{"formula": "gold gallium chromium sulfide AuGaCr4S8", "sg": "F-43m", "xc": "r2SCAN", "Au root mean square displacement (1D RMSD) at 0 K [Å]": 0.040, "Ga root mean square displacement (1D RMSD) at 0 K [Å]": 0.041, "Cr root mean square displacement (1D RMSD) at 0 K [Å]": 0.042, "S root mean square displacement (1D RMSD) at 0 K [Å]": 0.047}
{"formula": "ScWMoO6", "sg": "P-31c", "xc": "r2SCAN+U", "Sc root mean square displacement (1D RMSD) at 0 K [Å]": 0.042, "W root mean square displacement (1D RMSD) at 0 K [Å]": 0.026, "Mo root mean square displacement (1D RMSD) at 0 K [Å]": 0.031, "O root mean square displacement (1D RMSD) at 0 K [Å]": 0.053}
{"formula": "Ba2SrCaSb2O", "sg": "Immm", "xc": "r2SCAN and r2SCAN+rVV10", "high-frequency dielectric constant": 7.83, "lattice contribution to the permittivity ε_latt": 13.7, "refractive index n": 2.80, "optical anisotropy Δn": 0.274, "normal-incidence reflectance below the band gap": 0.224, "electronic polarizability volume [Å³ per formula unit]": 36.4}
{"formula": "strontium zinc nickel oxide Sr3ZnNiO6", "sg": "R-3c", "case": "600 K", "xc": "r2SCAN+U", "median free path of the heat carriers [nm]": 12, "median v_g of heat-carrying phonons [km/s]": 3.2, "median τ of heat-carrying phonons [ps]": 3.4}
{"formula": "K2InCl5·H2O", "sg": "Pnma", "xc": "r2SCAN", "remark": "has imaginary modes", "total (electronic + ionic) dielectric constant": 7.4}
{"formula": "beta-Nb2C", "sg": "P-31m", "xc": "r2SCAN", "ΔE_f [eV per atom]": -0.57, "observed": "Nb2C (phase not stated): formation enthalpy -45.4 kcal/mol (298 K)"}
{"formula": "SnSe (tin(II) selenide)", "sg": "P2_1/m", "case": "300 K", "xc": "r2SCAN+rVV10", "upper cut-off frequency enclosing 50% of the integrated spectral thermal conductivity κ(ω) for 100 nm grains [cm^-1]": 48, "upper cut-off frequency enclosing 90% of the integrated spectral thermal conductivity κ(ω) for 100 nm grains [cm^-1]": 131}
{"formula": "barium magnesium hydride Ba2MgH6", "sg": "P-3m1", "xc": "r2SCAN", "vibrational Helmholtz energy A_vib at 50 K [meV atom⁻¹]": 111, "vibrational Helmholtz energy A_vib at 100 K [meV atom⁻¹]": 109, "vibrational Helmholtz energy A_vib at 200 K [meV atom⁻¹]": 100, "vibrational Helmholtz energy A_vib at 298 K [meV atom⁻¹]": 87, "vibrational Helmholtz energy A_vib at 600 K [meV atom⁻¹]": 19, "vibrational Helmholtz energy A_vib at 1000 K [meV atom⁻¹]": -119}